Simulation summary

crystal & symmetry & case & theory & remark & result \\
\hline
Au4Si & I-42m & -1.5% [110] uniaxial strain & r2SCAN meta-GGA & - & volume 18 Å³ per atom \\
Cd3Zn2SeTe4 & I-4m2 & - & r2SCAN+rVV10 & - & volume 31 Å³ per atom \\
MgInAlO4 & R3m & -1% uniaxial strain along [0001] & r2SCAN meta-GGA & - & energy relative to the unstrained cell 0.834 meV/atom; uniaxial stress, positive in tension -2.166 GPa \\
Ba3O4Sn & I4/mmm & - & DFT (PBEsol) & - & bulk modulus 70 GPa \\
Hf4MoPd & P4/mmm & in the Ti4MoPd lattice & DFT (PBEsol) & - & resistivity from phonons at 300 K (in the basal plane) 21.67 μΩ cm; resistivity from phonons at 300 K (along c) 29.22 μΩ cm; electron-phonon coupling constant λ 0.696; electrons' mean free path at 300 K 3.833 nm \\
GaInS3TeZn & P1 & - & AM05 & doubtful: it includes the strain energy of another functional's geometry & energy of formation -0.5 eV per atom \\
LaScZn4 & P6/mmm & - & SevenNet-0 (machine-learned potential) & without LO-TO splitting & top optical phonon 153 cm⁻¹ \\
Cu2InSn3 & P-6m2 & - & HSE06 hybrid DFT & doubtful: it includes the strain energy of another functional's geometry & energy of formation 0.2 eV per atom \\
Au4In5Mg3 & P-43m & - & PET-OMat-S (machine-learned potential) & - & shear modulus (Hill average) 5.41 GPa; Young's modulus (Hill average) 15.76 GPa; elastic constant C11 69.61 GPa; elastic constant C12 58.68 GPa; elastic constant C44 5.37 GPa; Poisson's ratio (Hill average) 0.458 \\
Ba2CP2Sc2 & I4/mmm & - & vdW-DF3-opt2 & - & density of states within about 0.2 eV of the Fermi level 0.090 states/eV per atom \\
K2SrTa2O7 & I4/mmm & - & r2SCAN meta-GGA & without LO-TO splitting & top optical phonon 810 cm⁻¹ \\
HfZrO4 (HZO) & P2/c & - & PET-OMat-S (machine-learned potential) & - & volume 14 Å³ per atom \\